## CO2 [P42/mnm], at 1.5 GPa
LDA results
calculated direct band gap: 7.081 eV

## Sn$_3$V$_2$SSe$_9$ [P3m1, #156]
rev-vdW-DF2 results
mean atomic volume: 23.4 Å³/atom

## PdMn$_2$Sc$_3$ [P4/mmm, #123]
MACE-MPA-0 (machine-learned potential) results
lowest Γ-point phonon frequency excluding acoustic modes (imaginary reported as negative): 86.50 1/cm

## Pb$_4$H$_6$Cl$_{10}$Si$_4$ [P-1, #2]
PET-OMat-S+D3(BJ) (machine-learned potential) results
bulk modulus B$_0$: 7 GPa